compound, symmetry, method, cell volume per atom [Å^3/atom]
Hg2SnSiP4, I-4, r²SCAN+SOC, 23.1